Task: estimate the CCSD(T)//PBE0-D3(BJ) result for the gas-phase reaction Zr(NH2)3(NMe2) → Zr(NH2)2(NMe2) + NH2 (remark: not checked against measurements).
Answer: bond dissociation enthalpy at 298 K 410.0 kJ/mol

Q: What does r²SCAN give for a Ga atom (neighbours O at 1.87, 1.90, 1.91, 1.98 and 1.99 Å; nearest metal Ga at 3.05 Å) in amorphous In-Ga-O with In:Ga = 1:2 (quenched structure 2, no defects) (remark: not checked against measurements; a learned potential made the glass)?
A: The initial-state Ga 1s binding-energy shift (relative to its element's mean in the defect-free film) is 0.12 eV.

Q: What does transition-state theory on r2SCAN-D4//PBE0-D3(BJ) give for the gas-phase reaction WO2I2 + SiH4 → WO2HI + SiH3I (remark: not checked against measurements)?
A: The log10 of the rate per molecule in s⁻¹ under 100 Pa of the co-reactant (200 °C) is -9.5, the log10 of the rate per molecule in s⁻¹ under 100 Pa of the co-reactant (300 °C) is -7.3 and the log10 of the rate per molecule in s⁻¹ under 100 Pa of the co-reactant (400 °C) is -5.8.

Q: What does HSE06-D3(BJ)//r2SCAN+rVV10 give for the etch step CHF3(g) → CHF2 (on 1 O) + F (on 2 Zn) (CHF3 breaking its C-F bond) on ZnO(10-10) (wurtzite, P6_3mc, clean surface) (lateral cell size: 1.34 nm²) (remark: not checked against measurements; a lower path may exist)?
A: The activation barrier (from the adsorbed state) is 2.40 eV, the transition-state energy (relative to the separated reactants) is 1.93 eV, the reverse barrier is 2.87 eV and the overall barrier (largest rise from any state to a later one) is 2.40 eV.

Q: What does rev-vdW-DF2 give for solid V(acac)2O (molecular crystal, space group P-1, Z = 2 in the primitive cell)?
A: The density is 1.565 g/cm³ and the lowest optical phonon wavenumber at Γ is 46 cm-1.

Task: estimate the HSE06 ΔSCF on r2SCAN+rVV10 geometries result for an N atom (in C6H17HfN2O; bonded to 2 C and Hf) of the adsorbed product of the step O-Hf(NEtMe)3* + H2O → O-Hf(NEtMe)2(OH)* + HNEtMe (earlier: Hf(NEtMe)4 binds at O-H and loses NEtMe as HNEtMe) on hydroxylated (-111) surface of monoclinic HfO2 with 2.3 terminal and 2.3 bridging OH groups per nm² (adsorbed at a surface density of 0.76 × 10¹⁴ per cm²) (remark: not checked against measurements; the product may have lower forms).
Answer: core-level N 1s binding-energy shift (relative to N bonded to 2 C and Hf in gaseous Hf(NEtMe)4) -0.14 eV

Q: What does harmonic transition-state theory on RPBE//rev-vdW-DF2 give for SiClF_ads → SiCl_ads + F_ads on silicon-terminated Mo5Si3(110)?
A: The log10 of the forward rate constant in s⁻¹ (200 °C) is 2.7, the log10 of the forward rate constant in s⁻¹ (300 °C) is 4.4, the log10 of the forward rate constant in s⁻¹ (400 °C) is 5.5 and the log10 of the backward rate constant in s⁻¹ (300 °C, per site at unit coverages) is 7.3.

Task: estimate the PBEsol ΔSCF on HSE06 geometries result for a Si atom (bonded to 2 O at 1.64 to 1.66 Å and 2 Si at 2.42 to 2.45 Å; 0.7 Å from the defect's centre; at the interface) at a Si vacancy (charge -2; 0.6 Å into the Si from the interface) in a stack of Si4O5N2/Si(001) (remark: atoms' shifts narrowly missed their lab check; one small model of the interface; atoms move off their sites; the frozen core made Si's shifts 12% too large in test molecules).
Answer: core-level Si 2p binding-energy shift (relative to the same atom without the defect) 1.04 eV, initial-state part of the Si 2p shift (relative to the same atom without the defect) 0.41 eV and final-state (screening) part of the Si 2p shift (relative to the same atom without the defect) 0.63 eV

Task: estimate the r²SCAN result for diffusion of the B interstitial or interstitialcy along the Σ19 (331)[1-10] symmetric tilt grain boundary in diamond-cubic Si (net charge 0 e) (remark: not checked against measurements).
Answer: migration barrier (along [1-10]) 1.04 eV, migration barrier (along [11-6]) 1.33 eV, migration barrier in the easiest direction minus the bulk's 0.77 eV and migration barrier in the easiest direction minus the bulk's, plus the segregation energy -0.25 eV

Q: What does r2SCAN on r2SCAN+rVV10 geometries give for a surface Ru atom (bonded to 6 Al and 4 Ru, and to O and C of the adsorbate; 0.1 Å above the adsorbate-free surface's top heavy atom; one of 2 alike) beside intact adsorbed CoCp(CO)2 on pristine RuAl(110) (adsorbed at a surface density of 1.00 × 10¹⁴ per cm²)?
A: The Bader charge of Ru (ground state) is -1.39 e and the Bader charge of Ru (with the core hole, counting its charge) is -1.28 e.

Q: What does harmonic transition-state theory on RPBE//rev-vdW-DF2 give for the reaction Mo((CH3)3CN)2(N(CH3)2)2* → Mo((CH3)3CN)(N(CH3)2)2* + (CH3)3CN* on Mo(111)?
A: The log10 of the forward rate constant in s⁻¹ (200 °C) is 12.3, the log10 of the forward rate constant in s⁻¹ (300 °C) is 12.4, the log10 of the forward rate constant in s⁻¹ (400 °C) is 12.5, the log10 of the backward rate constant in s⁻¹ (300 °C, per site at unit coverages) is -12.4 and the log10 of the reaction probability per collision from the gas (300 °C) is -8.6.

Task: estimate the ωB97M-V//ωB97X-D3(BJ) result for the gas-phase silylation Rh(C2H4)2(acac) + SiH4 → Rh(C2H4)2(SiH3) + Hacac (Hacac: acetylacetone (enol), acac: acetylacetonate) (remark: not checked against measurements).
Answer: reaction enthalpy at 298 K 73.2 kJ/mol, Gibbs energy of reaction at 100 °C and 1 bar 50.6 kJ/mol, Gibbs energy of reaction at 200 °C and 1 bar 44.0 kJ/mol, Gibbs energy of reaction at 300 °C and 1 bar 37.4 kJ/mol and Gibbs energy of reaction at 400 °C and 1 bar 30.7 kJ/mol

Q: What does scalar-relativistic LDA give for a free pair of neutral palladium and tantalum atoms (lowest state found, E(AB) − E(A) − E(B)) (remark: not checked against measurements)?
A: The interaction energy (0.9 Å apart) is 379.6 eV and the interaction energy (1 Å apart) is 227.0 eV.

Task: estimate the transition-state theory on rev-vdW-DF2//r2SCAN+rVV10 result for the ligand transfer F* + AlCl(CH3)2 → CH3* + AlFCl(CH3), which hands CH3 to a top Zr atom (originally bonded to 6 F) on β-ZrF4(100) (1.54 nm² cell) (remark: r2SCAN+rVV10 missed its lab check on barriers; a higher saddle may lie on the way; the barrier may be largely the molecule's release from another site; the products lie above the transition state).
Answer: log10 of the rate of crossing the barrier in s⁻¹ (from the gas at 1 Torr, per free site, 250 °C) 3.8, log10 of the rate of crossing the barrier in s⁻¹ (from the gas at 1 Torr, per free site, 350 °C) 3.0, log10 of the rate constant of crossing the barrier in s⁻¹ (from the adsorbed state, 150 °C) 1.8, log10 of the rate constant of crossing the barrier in s⁻¹ (from the adsorbed state, 250 °C) 3.8 and log10 of the rate constant of crossing the barrier in s⁻¹ (from the adsorbed state, 350 °C) 5.2

Task: estimate the r2SCAN-D4//ωB97X-D3(BJ) result for gaseous Fe(CO)3(NH3) (name: amminetricarbonyliron) (remark: not checked against measurements).
Answer: vertical ionization energy 7.50 eV, vertical electron affinity 0.36 eV, adiabatic electron affinity 1.00 eV and anion vertical detachment energy 1.34 eV

Task: estimate the r2SCAN+rVV10 result for the etch step (*N)2Si(OH)2 + H2O(g) → (*N)Si(OH)3 + *NH (H2O breaking the Si-N back bond; once the site has reacted with 1 H2O; the site also has a dative bond to *NH2) on (0001) surface of β-Si3N4 with 6.0 NH2 nm⁻² and 6.0 NH nm⁻² (in-plane supercell area: 1.50 nm2) (remark: other bonds change too).
Answer: length of the new Si-O bond in the product 1.63 Å and length of the new N-H bond in the product 1.02 Å

Task: estimate the rev-vdW-DF2 result for an ordered monolayer of the thiol C2H6S (R-SH → RS* + ½ H2, R = ethyl) on clean TiN(100) (4.48 molecules per square nanometre, with 2 in the computational cell) (remark: this kind of calculation missed its lab check).
Answer: monolayer thickness (from the uncoated surface's top atom to the molecules', not counting H) 4.1 Å

Task: estimate the ωB97M-V/C-PCM//B3LYP-D4 result for the aqueous reaction HF + H6N2O2Si2 (SMILES O[Si]1(O)N[SiH2]N1) → SiF(OH)2(NHSiH2NH2) (solutes in molecular (undissociated) form, 1 M in pure water, implicit solvation only) (remark: checked against only a few measurements).
Answer: Gibbs energy of reaction at 25 °C -127.4 kJ/mol

Q: What does LAK on r2SCAN geometries give for a Zn atom (neighbours O at 1.93, 1.96, 1.99 and 2.11 Å; H at 1.72 Å; nearest metal Ga at 2.67 Å; 1.72 Å from the defect) at interstitial H (charge 0; as H on metal; nearest metals Zn at 1.7 Å, Zn at 1.7 Å, Ga at 3.0 Å, Zn at 3.3 Å and In at 3.4 Å) in amorphous InGaZnO4 of low density (5.53 g/cm³) (remark: a learned potential made the glass; the structure isn't a minimum in HSE06; this form is never the stable one in HSE06)?
A: The net s spin on the atom (in its PAW sphere) is -0.010 electrons, the net p spin on the atom (in its PAW sphere) is 0.000 electrons and the net d spin on the atom (in its PAW sphere) is 0.085 electrons.

Task: estimate the RPBE ΔSCF on r2SCAN+rVV10 geometries result for an N atom (bonded to 2 H and N, and to Ir of the surface; one of 2 alike) of intact adsorbed N2H4 on clean Ir(111) (adsorbed at a surface density of 0.98 × 10¹⁴ per cm²).
Answer: core-level N 1s binding energy (from the Fermi level, calibrated to one measured line) 401.24 eV

Task: estimate the r2SCAN with semicore states result for an O atom (bonded to 2 In and 2 Zn at 1.93 to 2.21 Å) in amorphous phase of In-Ga-Zn-O with 1:1:2 cation stoichiometry (quenched structure 6, no defects) (remark: such values missed their lab check; a learned potential made the glass).
Answer: quadrupole coupling C_Q of ¹⁷O -2.35 MHz

Q: What does optB88-vdW//r2SCAN+rVV10 give for (benzene)(1,3-cyclohexadiene)ruthenium adsorbed on AlN(0001), with NH2 on three in four of the top Al atoms and NH3 on the rest (1.00 nm² cell) (remark: not checked against measurements; the polar slab has an unscreened field)?
A: The molecular adsorption energy (negative if bound) is -0.75 eV.

Q: What does r2SCAN + a Boltzmann size-effect model give for TaB in Cmcm ((011) top surface, current along [100], single crystal with fully diffuse surfaces) (remark: not checked against measurements; its bulk resistivity comes from a calculation that missed its lab check)?
A: The thin-film resistivity at 295 K (5 nm thick) is 34.3 μΩ cm, the thin-film resistivity at 295 K (10 nm thick) is 23.7 μΩ cm and the thin-film resistivity at 295 K (20 nm thick) is 17.7 μΩ cm.

Task: estimate the r2SCAN+rVV10//PBE0-D3(BJ) result for the gas-phase reaction ZrCpCl3 → ZrCl3 + Cp (remark: not checked against measurements).
Answer: reaction enthalpy at 298 K 402.4 kJ/mol